Simulation summary

Al$_{2}$Co$_{5}$Te$_{3}$ (space group P6$_{3}$mc)
functional: r²SCAN+rVV10
remark: the magnetic order is undecided
net spin moment: 0.4 μB per atom

W$_{2}$NaKO$_{6}$ (space group P4/mmm)
functional: r2SCAN
calculated density: 7.36 g/cm³
energy relative to competing phases: 2 meV per atom
E$_{coh}$: 5.80 eV per atom
total density of states (TDOS) at E$_{F}$: 0.20 per eV per atom

orthorhombic zinc tin nitride (space group Pna2$_{1}$)
functional: r²SCAN+rVV10
calculated density: 6.59 g/cm³
energy relative to competing phases: -107 meV per atom
E$_{coh}$: 3.84 eV per atom

CdSrCs$_{2}$I$_{6}$ (space group P2$_{1}$/c), (010) facet
functional: r²SCAN+rVV10
IP: 6.6 eV

Pt$_{2}$Ta (space group I4/mmm)
functional: r2SCAN
net spin moment: 0.0 μB per atom

CoRe$_{3}$ (space group Pm$\bar{3}$n), (111) facet, without spin polarization
functional: PBEsol
E$_{vac}$ − E$_{F}$: 4.5 eV

2H-NbSe2 (space group P63/mmc)
functional: r²SCAN+rVV10
remark: the magnetic order is undecided
net spin moment: 0.3 μB per atom

Nb$_{2}$Sc$_{3}$Ge$_{3}$ (space group P6$_{3}$/mcm)
functional: r2SCAN
volume: 19 A^3/atom

Mn$_{2}$ZnSiS$_{5}$ (space group Cmm2)
functional: r²SCAN+rVV10
enthalpy of formation: -1.0 eV per atom

Lu2Co3NiTl2 (space group Pmm2)
functional: r2SCAN
calculated density: 11.64 g/cm³
energy relative to competing phases: 62 meV per atom
E$_{coh}$: 4.12 eV per atom
total density of states (TDOS) at E$_{F}$: 0.56 per eV per atom

Mg4Mn3Ga3 (space group P63/mmc)
functional: r2SCAN
calculated VBM–CBM gap: 0.0 eV

VFeLi$_{2}$O$_{4}$ (space group I$\bar{4}$m2)
functional: r²SCAN+U
volume: 9 A^3/atom

KCu3O4 (space group C2/m)
functional: HSE06
calculated E$_{g}$ (direct): 2.05 eV

Al2O3 (space group P21/c)
functional: r2SCAN
net spin moment: 0.0 μB per atom

Na2Mn2GeO5 (space group Pnma), (100) surface
functional: r2SCAN
IP: 3.9 eV

YFeC2 (space group Amm2)
functional: r2SCAN
net spin moment: 0.0 μB per atom

vanadium phosphorus trisulfide (space group Pnnm)
functional: r²SCAN+rVV10
calculated density: 3.20 g/cm³
energy relative to competing phases: 95 meV per atom
E$_{coh}$: 4.24 eV per atom

Ga$_{5}$NiCo$_{4}$ (space group P4/m), (100) facet
functional: r2SCAN
E$_{vac}$ − E$_{F}$: 4.5 eV

ZnGaCN$_{3}$ (space group Pmn2$_{1}$)
functional: r²SCAN+rVV10
enthalpy of formation: -0.3 eV per atom

CoIr2S5 (space group C2/c)
functional: r²SCAN+rVV10
FM stabilisation energy against the most favourable competing order: 21.5 meV per magnetic atom

MoTiCrO$_{6}$ (space group P4$_{2}$nm), double counting: following, kelvin: 600
functional: PBEsol+DMFT at 600 K, paramagnetic
PM-phase electronic gap within DMFT: 0.6 eV
largest persistent on-site moment along one axis in the paramagnetic DMFT solution: 2.90 Bohr magnetons
largest single-axis instantaneous local moment from dynamical mean-field theory: 3.08 Bohr magnetons

W$_{2}$Th$_{2}$O$_{7}$ (space group Fd$\bar{3}$m)
functional: r²SCAN+U
bulk elastic modulus: 204 GPa

CuSiO (space group Cmcm)
functional: r2SCAN
net spin moment: 0.0 μB per atom

IrO$_{3}$F (space group Immm)
functional: r²SCAN+rVV10
max. atomic moment: 0.16 Bohr magnetons
saturation magnetization: 0.00 T
modulus of the electron spin polarization P(E$_{F}$): 0.00 %
FM stabilisation energy against the most favourable competing order: -16 meV per magnetic atom

InAsSe$_{3}$ (space group R$\bar{3}$)
functional: r²SCAN+rVV10
enthalpy of formation: -0.3 eV per atom

Al$_{4}$Co$_{2}$Fe (space group R$\bar{3}$m)
functional: r2SCAN
volume: 13 A^3/atom

MnSrAsF (space group P4/nmm)
functional: r²SCAN+U
calculated density: 4.92 g/cm³

ZnCoMn$_{2}$ (space group P4/mmm)
functional: r2SCAN
net spin moment: 2.2 μB per atom

Ho2CuO4 (space group Cmce)
functional: r2SCAN
remark: 4f levels left out
calculated VBM–CBM gap: 0.8 eV

AlTaCu$_{2}$ (space group P2$_{1}$)
functional: r2SCAN
volume: 14 A^3/atom

TcTe$_{2}$O$_{6}$ (space group I4cm), (001) facet
functional: r2SCAN
surface energy: 0.6 J/m2

GaMn (space group Pmma)
functional: r2SCAN
shear modulus: 61 GPa
E-modulus: 151 GPa